{"compound": "diamond cubic silicon", "space_group": "Fd-3m", "system": "(S_Si–Ni_i) defect complex, charge +1, spin 1/2, about C1 symmetry, nucleus: Si with 1 S at 2.32 Å and 3 Si at 2.34 to 2.37 Å, 4.21 Å from the atom with the most spin", "method": "PBEsol on HSE06 geometries", "remark": "the isotropic part lacks core polarization", "²⁹Si a_iso [MHz]": -6.56, "anisotropic HF interaction constant b for ²⁹Si (defined by A∥ = a + 2b) [MHz]": -5.88}
{"compound": "β-silicon carbide", "system": "Au_Si defect, 3C polytype, charge -2, spin 1/2, about Cs symmetry, nucleus: Si with 4 C at 1.84 to 1.91 Å, 1.84 Å from the atom with the most spin, mean of 2 alike", "method": "PBEsol on HSE06 geometries", "remark": "the isotropic part lacks core polarization", "²⁹Si a_iso [MHz]": 8.06, "anisotropic HF interaction constant b for ²⁹Si (defined by A∥ = a + 2b) [MHz]": -0.25}